Calculated properties

Compound & Space group & Functional & Remark & Heat of formation [eV atom⁻¹] \\
\hline
Sr2CaNP & Imma & PBEsol & - & -0.96 \\
Bi5SbS4Te5 & P3m1, no. 156 & rev-vdW-DF2 & - & -0.29 \\
SrAg2Pd & Cmcm & PBEsol & - & -0.29 \\
Na2CdMnCl6 & R3, no. 146 & PET-OMat-S (machine-learned potential) & - & -1.54 \\
Zn4ScAlO7 & P63/mmc, no. 194 & WC & doubtful: it includes the strain energy of another functional's geometry & -2.18 \\
Sn2S & P63/mmc, no. 194 & LDA & - & -0.31 \\
Sr2Pd3Sb4 & P-4m2, no. 115 & HSE06 & doubtful: it includes the strain energy of another functional's geometry & -0.86 \\
Hf4ZrVN4 & Cm, no. 8 & r2SCAN & - & -1.48 \\